First-principles data

When Na incorporated on the Sn sublattice in alpha-SnO in P4/nmm (using elemental reference phases for the atomic chemical potentials) is calculated with rev-vdW-DF2 with HSE06 band edges (remark: an unsure finite-size correction; not checked against measurements), the formation energy with Fermi level in mid gap is -0.80 eV and the most stable charge with Fermi level in mid gap is -1 e.

We ran r²SCAN + a Boltzmann size-effect model on ZrSi2 in Cmcm (averaged over orientations, single crystal with fully diffuse surfaces) (remark: not checked against measurements; its bulk resistivity comes from a calculation that missed its lab check) and found that its thin-film resistivity at 295 K (5 nm thick) is 46.6 μΩ cm, its thin-film resistivity at 295 K (10 nm thick) is 33.9 μΩ cm, its thin-film resistivity at 295 K (20 nm thick) is 26.9 μΩ cm and its thin-film resistivity at 295 K (50 nm thick) is 22.6 μΩ cm.